Calculated properties

Within DD-PBE0 on HSE06 geometries, an O_i center in monoclinic HfO2 (charge +1, spin 1/2, about C1 symmetry, nucleus: O with 1 O at 1.38 Å and 3 Hf at 2.17 to 2.34 Å, 1.38 Å from the atom with the most spin) is found to have an isotropic ¹⁷O hyperfine coupling a of -16.9 MHz, an axial ¹⁷O hyperfine coupling b (A∥ = a + 2b) of -29.5 MHz, a quadrupole coupling eQVzz/h of ¹⁷O of -15.6 MHz and a net spin on the atom (in its Voronoi cell) of 0.143 electrons.
C on O's site next to C on Si's site in α-quartz SiO2 in P3221 (charge -1, spin 1/2, about C1 symmetry, nucleus: O with 2 Si at 1.58 to 1.65 Å, 2.66 Å from the atom with the most spin) was studied in r²SCAN on HSE06 geometries (remark: this charge is never the stable one; in a test radical the isotropic part was over 25% off the all-electron value), where its isotropic ¹⁷O hyperfine coupling a equals -11.9 MHz and its axial ¹⁷O hyperfine coupling b (A∥ = a + 2b) equals -2.99 MHz.
The H_i–O_i complex in alpha-Al2O3 in R-3c (charge 0, spin 1/2, about C1 symmetry, nucleus: O with 4 Al at 1.84 to 2.00 Å, 2.18 Å from the atom with the most spin) was studied in DD-PBE0 on HSE06 geometries (remark: this charge is never the stable one), where its isotropic ¹⁷O hyperfine coupling a equals -28.2 MHz, its axial ¹⁷O hyperfine coupling b (A∥ = a + 2b) equals -7.94 MHz, its quadrupole coupling eQVzz/h of ¹⁷O equals 2.01 MHz and its net spin on the atom (in its Voronoi cell) equals 0.042 electrons.
Within PBEsol on HSE06 geometries, a Ge_Ti center in anatase TiO2 (charge +1, spin 1/2, about Cs symmetry, nucleus: O with 1 Ge at 1.97 Å and 2 Ti at 2.09 to 2.30 Å, with the most spin) is found to have an isotropic ¹⁷O hyperfine coupling a of -25.7 MHz, an axial ¹⁷O hyperfine coupling b (A∥ = a + 2b) of -93.6 MHz, a quadrupole coupling eQVzz/h of ¹⁷O of -8.48 MHz and a net spin on the atom (in its Voronoi cell) of 0.640 electrons.